FePZr (Pnma, No. 62) by r2SCAN+rVV10 → V/N 14 Å3/atom
LiO8Pa3 (C2, No. 5), elements: metals by r2SCAN → minimum anti-site pair energy 0.69 eV
Ba4O12TiZr3 (Im-3m, No. 229) by r2SCAN+rVV10 (remark: with most of the surface rearranged) → flatness of the Wulff construction 1, weighted surface energy of the Wulff shape 1.445 J m-2
Cu2Cd2In (P-3m1) by r2SCAN → V/N 18 Å3/atom
HgIn2O4 (Fd-3m, No. 227) by r2SCAN → V/N 14 Å3/atom
galena (PbS) by vdW-DF3-opt2 → net magnetization 0.0 Bohr magnetons per atom
CoSn (P6_3/mmc, No. 194) by r2SCAN → V/N 17 Å3/atom
fct CoPt, (101) surface by RPBE → adsorption energy of atomic oxygen at the GGA-RPBE level 0.655 eV
HoGa (Pm-3m), (221) surface by r2SCAN → work function φ 3.5 eV
C4Ti3V (Cmmm, No. 65) by r2SCAN → elongation of the Wulff shape 1.05, flatness of the Wulff construction 1, weighted surface energy of the Wulff shape 1.583 J m-2, E_f of a 5 nm nanoparticle -0.729 eV atom⁻¹, particle sphericity from the Wulff construction 0.81
NiO3Se (Pnma, No. 62) by r2SCAN+U → net magnetization 0.0 Bohr magnetons per atom
Co3Pt2Ga8 (Cmmm) by r2SCAN → V/N 15 Å3/atom
cubic O3Sc2 (Ia-3, No. 206) by r2SCAN+rVV10 → computed energy gap 4.4 eV; vs lab value: band gap = 5.9 eV (single crystal)
C3TaZr2 (I4/mmm, No. 139) by PBEsol → net magnetization 0.0 Bohr magnetons per atom
Ag3MgY4 (Pmmm, No. 47) by r2SCAN → formation energy -0.3 eV atom⁻¹
BaLi2SnTe4 (I-42m, No. 121) by HSE06 → computed E_g^dir 1.26 eV, computed band gap with SOC 1.25 eV